Within HSE06, Ca2MgSi2O7 [C2/c] is found to have a magnetization M of 0.00 μB per atom.
MnNbO4 [C2/m] was studied in r2SCAN, where its magnetization M equals 0.00 μB per atom.
IrMgBiNaO6 [P2_1] was studied in r2SCAN, where its magnetization M equals 0.00 μB per atom.
Within vdW-DF3-opt2, La5Te4I2 [R-3m] is found to have a magnetization M of 0.00 μB per atom.
Within PBE, Os2Ta2Ti [I4/mmm] is found to have a magnetization M of 0.00 μB per atom.
Within r2SCAN, FeCs3S3 [P-62m] is found to have a magnetization M of 0.00 μB per atom.
Within r2SCAN, Zr2HfO5Te [Pmmn] is found to have a magnetization M of 0.00 μB per atom.
MnCo2PdN [P4mm] was studied in r2SCAN, where its magnetization M equals 0.00 μB per atom.
Within r2SCAN, Nb2Sc3Li3C4 [R-3m] is found to have a magnetization M of 0.06 μB per atom.
Hf3BN [P2_1/m] was studied in r2SCAN, where its magnetization M equals 0.00 μB per atom.
MgK2H4 [I4/mmm] was studied in r2SCANh, where its magnetization M equals 0.00 μB per atom.
Ir7Y4Si6 [Im-3m] was studied in PBE, where its magnetization M equals 0.00 μB per atom.
Within r2SCAN, Au3Al4 [I4/mmm] is found to have a magnetization M of 0.00 μB per atom.
BaTe2Cl [Cmcm] was studied in optB86b-vdW, where its magnetization M equals 0.00 μB per atom.
Within r2SCAN+rVV10, Sn2BiAgSe4 [R-3m] is found to have a magnetization M of 0.00 μB per atom.
Sn2Tl2Li2Cs [R-3m] was studied in r2SCAN, where its magnetization M equals 0.00 μB per atom.